Computed values

Task: estimate the r²SCAN+D4 result for Al5P2Sb3 (space group I-4m2) (remark: doubtful: it includes the strain energy of another functional's geometry).
Answer: formation energy per atom -0.36 eV per atom

Q: What does DFT-PBEsol give for MnPd3O6 (space group Cmmm)?
A: The formation energy per atom is -0.75 eV per atom.

Task: estimate the DFT (LDA) result for Ga2Ge2O7 (space group Fd-3m).
Answer: formation energy per atom -1.87 eV per atom

Task: estimate the PET-OMat-S (machine-learned potential) result for Fe2Co4NiPtB4 (space group Amm2).
Answer: formation energy per atom -0.20 eV per atom

Task: estimate the WC result for Ge2N2S (space group I4/mmm).
Answer: formation energy per atom 0.21 eV per atom

Q: What does PET-OMAD-S (machine-learned potential) give for ordered ZrSe0.25S0.75 (space group I4mm)?
A: The formation energy per atom is -1.54 eV per atom.

Task: estimate the r²SCAN+SOC result for Ru5Ir (space group P-62m).
Answer: formation energy per atom -0.04 eV per atom

Q: What does PET-OMat-S (machine-learned potential) give for Sc2IrCu (space group Fm-3m)?
A: The formation energy per atom is -0.70 eV per atom.